Computed values

With r²SCAN, we obtain for La6CN2F3 (C2/m) a lightness (L*) of 64, a redness (a*) of 12, a colour coordinate b* of 29 and a C*ab of 31.
Calculations on RbCoH3 (P63/mmc) with r²SCAN yield a lightness (L*) of 39, a redness (a*) of 13, a colour coordinate b* of 9 and a C*ab of 16.
With r²SCAN, we obtain for SrZn2 (P63/mmc) a lightness (L*) of 85, a redness (a*) of -1, a colour coordinate b* of 5 and a C*ab of 5.
Calculations on La2Zn3In3 (Pmmm) with r²SCAN yield a lightness (L*) of 88, a redness (a*) of -2, a colour coordinate b* of 5 and a C*ab of 6.
With r²SCAN, we obtain for W4Rh5Zn (P4/mmm) a lightness (L*) of 83, a redness (a*) of -1, a colour coordinate b* of 1 and a C*ab of 2.
Calculations on Ir2NbGa (I4/mmm) with r²SCAN yield a lightness (L*) of 77, a redness (a*) of 0.00, a colour coordinate b* of -2 and a C*ab of 2.
Calculations on MoPd4Cu (Pmmm) with r²SCAN yield a lightness (L*) of 86, a redness (a*) of -1, a colour coordinate b* of -1 and a C*ab of 1.
With r²SCAN, we obtain for SrIrIn2Ga2 (Pmma) a lightness (L*) of 81, a redness (a*) of -2, a colour coordinate b* of 0.00 and a C*ab of 2.
Calculations on YMnFeB2 (I-4m2) with r²SCAN yield a lightness (L*) of 73, a redness (a*) of 4, a colour coordinate b* of 3 and a C*ab of 5.
Calculations on LaYPSe (R3m) with r2SCAN+rVV10 yield a lightness (L*) of 51, a redness (a*) of -9, a colour coordinate b* of -15 and a C*ab of 17.
With r²SCAN, we obtain for Rh3PdGa2 (Pmc21) a lightness (L*) of 84, a redness (a*) of -1, a colour coordinate b* of 6 and a C*ab of 6.
Calculations on TaNb2AlB8 (P6/mmm) with r²SCAN yield a lightness (L*) of 80, a redness (a*) of 3, a colour coordinate b* of 5 and a C*ab of 5.